Simulation summary

| Crystal | System | Functional | Quadrupole coupling eQVzz/h of ²⁷Al [MHz] | Field-gradient asymmetry η | Net spin on the atom (in its Voronoi cell) [electrons] | Net s spin on the atom (in its PAW sphere) [electrons] | Net p spin on the atom (in its PAW sphere) [electrons] | Net d spin on the atom (in its PAW sphere) [electrons] |
|---|---|---|---|---|---|---|---|---|
| wurtzite aluminium nitride | Zn_Al-Ga_Al, charge 0, spin 1/2, about Cs symmetry, nucleus: Al with 4 N at 1.87 to 1.90 Å, 1.9 Å from the atom with the most spin | HSE06 | 4.65 | 0.46 | -0.004 | -0.003 | -0.004 | 0.003 |